* cubic AlN (F-43m), hole carriers: HSE06+SOC Seebeck coefficient α for a doping density of 1e+18/cm³ at 300 K 735 uV/K, Seebeck coefficient α for a doping density of 1e+19/cm³ at 300 K 536 uV/K, Seebeck coefficient α for a doping density of 1e+20/cm³ at 300 K 339 uV/K, Seebeck coefficient α for a doping density of 1e+21/cm³ at 300 K 150 uV/K
* Cd(C4H3N2Cl)2(SCN)2 (P-1), hole carriers: r²SCAN+SOC (remark: The holes are so heavy that they may hop rather than move in bands, which the calculation assumes) Seebeck coefficient α for a doping density of 1e+18/cm³ at 300 K 732 uV/K, Seebeck coefficient α for a doping density of 1e+19/cm³ at 300 K 534 uV/K, Seebeck coefficient α for a doping density of 1e+20/cm³ at 300 K 334 uV/K, Seebeck coefficient α for a doping density of 1e+21/cm³ at 300 K 127 uV/K
* BaZnPF (P4/nmm), mobile electrons: r²SCAN+SOC (remark: The undoped crystal's own electrons and holes change the coefficient by 10 μV/K or more up to 10¹⁸ per cm³ at 900 K, and the second set's often at heavier doping and lower temperature too. Those values hang on the gap, and on giving electrons and holes the same relaxation time. r2SCAN usually makes a gap too narrow. HSE06 gives these bands a gap of 1.19 eV) Seebeck coefficient α for a doping density of 1e+18/cm³ at 300 K -382 uV/K, Seebeck coefficient α for a doping density of 1e+19/cm³ at 300 K -195 uV/K, Seebeck coefficient α for a doping density of 1e+20/cm³ at 300 K -55 uV/K
* Ag2ZnSiS4 (Pc), mobile electrons: HSE06+SOC Seebeck coefficient α for a doping density of 1e+18/cm³ at 300 K -306 uV/K, Seebeck coefficient α for a doping density of 1e+19/cm³ at 300 K -130 uV/K, Seebeck coefficient α for a doping density of 1e+20/cm³ at 300 K -35 uV/K
* Rb2Sr(SeO4)2 (R-3m), mobile electrons: HSE06+SOC Seebeck coefficient α for a doping density of 1e+18/cm³ at 300 K -401 uV/K, Seebeck coefficient α for a doping density of 1e+19/cm³ at 300 K -211 uV/K, Seebeck coefficient α for a doping density of 1e+20/cm³ at 300 K -67 uV/K
* Tl2SnF6 (P-3m1), hole carriers: r²SCAN+SOC Seebeck coefficient α for a doping density of 1e+18/cm³ at 300 K 822 uV/K, Seebeck coefficient α for a doping density of 1e+19/cm³ at 300 K 624 uV/K, Seebeck coefficient α for a doping density of 1e+20/cm³ at 300 K 425 uV/K, Seebeck coefficient α for a doping density of 1e+21/cm³ at 300 K 225 uV/K
* ZrOS (P213), holes: r²SCAN+SOC Seebeck coefficient α for a doping density of 1e+18/cm³ at 300 K 556 uV/K, Seebeck coefficient α for a doping density of 1e+19/cm³ at 300 K 359 uV/K, Seebeck coefficient α for a doping density of 1e+20/cm³ at 300 K 179 uV/K, Seebeck coefficient α for a doping density of 1e+21/cm³ at 300 K 70 uV/K
* Pb9TiO11 (P4), holes: HSE06+SOC Seebeck coefficient α for a doping density of 1e+18/cm³ at 300 K 614 uV/K, Seebeck coefficient α for a doping density of 1e+19/cm³ at 300 K 416 uV/K, Seebeck coefficient α for a doping density of 1e+20/cm³ at 300 K 223 uV/K, Seebeck coefficient α for a doping density of 1e+21/cm³ at 300 K 57 uV/K